{"compound": "In3Ga4AlSb8", "space_group": "Cm", "system": "neutral Ga vacancy (site 1 of 4), 48-atom cell", "method": "DFT (LDA)", "remark": "doubtful: the moment doesn't fit the electron count, so bands are partly filled on this k-mesh", "total spin moment m_s of the cell [μB]": 0.797, "maximum local spin moment [μB]": 0.238}
{"compound": "Sc7Co2S2(010)", "space_group": "Imm2, No. 44", "system": "13.5 Å thick layer", "method": "DFT (r2SCAN)", "surface energy γ [J m-2]": 1.96}
{"compound": "Li2Mg2BiAs", "space_group": "P-4m2, No. 115", "method": "DFT (LDA)", "heat of formation [eV per atom]": -0.60}
{"compound": "AgNCO", "space_group": "P21/m, No. 11", "method": "HSE06+D3(BJ)", "strong optical absorption onset E_onset at 10 μm⁻¹ [eV]": 4.154, "589 nm reflectivity [%]": 12.92, "n at 589 nm": 2.122, "extinction coefficient at 589 nm": 0.000, "n at 193 nm": 1.852, "extinction coefficient at 193 nm": 1.869}